Simulation summary

| compound | symmetry | theory | remark | formation enthalpy [eV per atom] |
|---|---|---|---|---|
| tetragonal Br6Cs2SnZn | #87 | PBE+D3(BJ) | doubtful: it includes the strain energy of another functional's geometry | -1.44 |
| Hf2ZrTiO8 | P-42m | AM05 | doubtful: it includes the strain energy of another functional's geometry | -3.44 |